{"compound": "Sc3PtIn3Sn2", "space_group": "P-62m", "method": "r2SCAN", "states at the Fermi level [per eV per atom]": 0.69}
{"compound": "monoclinic Ba₃P₃N₇", "space_group": "P2/c", "method": "r2SCAN", "electrons per atom (filled shells, Ba 5p)": 5.9, "band centre from the valence band top (filled shells, Ba 5p) [eV]": -11.98, "electrons per atom (filled shells, P 3p)": 1.4, "band centre from the valence band top (filled shells, P 3p) [eV]": -6.43, "electrons per atom (filled shells, N 2p)": 4.5, "band centre from the valence band top (filled shells, N 2p) [eV]": -2.87}
{"compound": "tetragonal Ir₃RuCr₄", "space_group": "I4/mmm", "method": "r2SCAN", "states at the Fermi level [per eV per atom]": 1.23}
{"compound": "triclinic NpAg₂Br₅", "space_group": "P1", "method": "r²SCAN+rVV10", "magnetisation [T]": 0.20}
{"compound": "rhombohedral VBe₂TlF₈", "space_group": "R3̄", "method": "r²SCAN+U", "energy above hull [meV/atom]": 17, "density [g/cm³]": 4.35, "formation energy with spin-orbit coupling [eV/atom]": -3.138}
{"compound": "hexagonal Sn₃Rh₉Ca₃Si₂", "space_group": "P6̄2m", "method": "r2SCAN", "absorption of a small sphere in water (400 to 700 nm) [μm²/μm³]": 18, "absorption of a small sphere in water (700 to 1350 nm) [μm²/μm³]": 5.1}
{"compound": "cubic GaIrTiMg", "space_group": "F4̄3m", "method": "HSE06", "calculated band gap [eV]": 1.64}
{"compound": "tetragonal GaCo₂V₂Sb", "space_group": "I4̄2d", "method": "r2SCAN", "electrons per atom (filled shells, Ga 4p)": 2.6, "band centre from the valence band top (filled shells, Ga 4p) [eV]": -2.21, "electrons per atom (filled shells, Sb 5s)": 1.5, "band centre from the valence band top (filled shells, Sb 5s) [eV]": -10.18, "electrons per atom (filled shells, Sb 5p)": 3.7, "band centre from the valence band top (filled shells, Sb 5p) [eV]": -3.71}
{"compound": "tetragonal ZnAg₂GeTe₄", "space_group": "I4̄", "method": "HSE06", "calculated band gap [eV]": 0.90}
{"compound": "Y2NiTe", "space_group": "R3m", "method": "r²SCAN+rVV10", "mean Bader charge (Y) [e]": 1.62, "mean Bader charge (Ni) [e]": -1.88, "mean Bader charge (Te) [e]": -1.36}
{"compound": "monoclinic Pb₃Sr₂O₈", "space_group": "C2/m", "method": "r2SCAN", "electron mass (along b) [m_e]": 0.35, "electron mass (at 16° from [10−1]) [m_e]": 0.40, "electron mass (at 26° from [101]) [m_e]": 0.42}
{"compound": "tetragonal GaIr₂Co₂Mn₂Si", "space_group": "P4̄m2", "method": "r2SCAN", "states at Fermi level with spin-orbit coupling [per eV per atom]": 0.32}
{"compound": "trigonal NpLiNaBr₆", "space_group": "P3̄1c", "method": "r²SCAN+rVV10", "nearest neighbours (Li–Br) [Å]": 2.73, "nearest neighbours (Np–Br) [Å]": 2.76, "nearest neighbours (Na–Br) [Å]": 2.94}
{"compound": "RhAsP", "space_group": "P21", "method": "r²SCAN shifted to the HSE06 gap", "refractive index at 589 nm (along b)": 4.51, "refractive index at 589 nm (at 12° from a)": 4.74, "refractive index at 589 nm (at 36° from c)": 5.25}
{"compound": "orthorhombic ZnRh₃La₃", "space_group": "Cmcm", "method": "r2SCAN", "elastic constant (C11) [GPa]": 119, "elastic constant (C12) [GPa]": 79.7, "elastic constant (C13) [GPa]": 76.4, "elastic constant (C22) [GPa]": 88.3, "elastic constant (C23) [GPa]": 79.4, "elastic constant (C33) [GPa]": 105}
{"compound": "NbWSeS3", "space_group": "Pm", "method": "r²SCAN+rVV10", "elastic constant (C46) [GPa]": 3.9}
{"compound": "monoclinic NiZnSi₂O₆", "space_group": "C2/c", "method": "r²SCAN+U", "energy above hull [meV/atom]": 11, "density [g/cm³]": 4.26}
{"compound": "α-bismuth(I) bromide", "method": "r²SCAN+rVV10", "mean electron effective mass [m_e]": 0.25}
{"compound": "HfNiCu", "space_group": "I4mm", "method": "r2SCAN", "absorption of a small sphere in water (400 to 700 nm) [μm²/μm³]": 8.7, "absorption of a small sphere in water (700 to 1350 nm) [μm²/μm³]": 6.5}
{"compound": "trigonal manganese disulphide", "space_group": "P3̄m1", "method": "r²SCAN+rVV10", "mean electron effective mass [m_e]": 1.10}
{"compound": "CsKLi4Sb2", "space_group": "Pmm2", "method": "r²SCAN+rVV10", "distance to the next valence band [eV]": 0.35}
{"compound": "tetragonal CuFrF₄", "space_group": "P4/mbm", "method": "r²SCAN + spin-orbit coupling", "r2SCAN gap with the coupling [eV]": 1.52}
{"compound": "tetragonal ZnVGd₂As₂O₂", "space_group": "P4̄m2", "method": "r2SCAN", "quadrupole coupling size (V) [MHz]": 0.689, "highest NQR line (V) [MHz]": 0.148, "field gradient Vzz (Zn) [×10²¹ V/m²]": 2.45, "field gradient's asymmetry (Zn)": 0.20, "quadrupole coupling size (Zn) [MHz]": 7.22, "highest NQR line (Zn) [MHz]": 2.15}
{"compound": "monoclinic TiPu₂Tl₂S₆", "space_group": "C2/m", "method": "r²SCAN+rVV10", "net magnetic moment [μB/atom]": 0.91}
{"compound": "hexagonal CuAs", "space_group": "P6₃/mmc", "method": "r2SCAN", "field gradient Vzz (Cu) [×10²¹ V/m²]": -1.31, "field gradient's asymmetry (Cu)": 0.00, "quadrupole coupling size (Cu) [MHz]": 6.97, "highest NQR line (Cu) [MHz]": 3.49, "field gradient Vzz (As) [×10²¹ V/m²]": 6.03, "field gradient's asymmetry (As)": 0.00}
{"compound": "orthorhombic caesium chromium triiodide", "space_group": "Pbcn", "method": "r²SCAN+U+rVV10", "net magnetic moment [μB/atom]": 0.00}
{"compound": "patrónite (vanadium tetrasulphide)", "method": "r²SCAN+rVV10", "mean electron effective mass [m_e]": 4.80}
{"compound": "cubic Rh₄CaSb₁₂", "space_group": "Im3̄", "method": "r2SCAN", "electrons per atom (filled shells, Rh 4d)": 8.4, "band centre from the Fermi level (filled shells, Rh 4d) [eV]": -3.48, "electrons per atom (filled shells, Sb 5s)": 1.7, "band centre from the Fermi level (filled shells, Sb 5s) [eV]": -9.97, "electrons per atom (filled shells, Sb 5p)": 3.3, "band centre from the Fermi level (filled shells, Sb 5p) [eV]": -3.75}
{"compound": "LaAgSnSe3", "space_group": "P21/m", "method": "r²SCAN+rVV10", "elastic constant (C11) [GPa]": 63.4, "elastic constant (C12) [GPa]": 36.0, "elastic constant (C13) [GPa]": 26.4, "elastic constant (C22) [GPa]": 100, "elastic constant (C23) [GPa]": 26.2, "elastic constant (C33) [GPa]": 84.9}
{"compound": "monoclinic Ga₁₁ZnFe₄", "space_group": "P2/m", "method": "r2SCAN", "field gradient Vzz (Zn) [×10²¹ V/m²]": -13.0, "field gradient's asymmetry (Zn)": 0.06, "quadrupole coupling size (Zn) [MHz]": 38.5, "highest NQR line (Zn) [MHz]": 11.5}
{"compound": "TlIBr5", "space_group": "P-1", "method": "r²SCAN+rVV10", "band centre from the valence band top (filled shells, Br 4p) [eV]": -1.80}
{"compound": "monoclinic PuRb₂Br₂Cl₄", "space_group": "C2/m", "method": "r²SCAN+U", "calculated band gap [eV]": 1.48}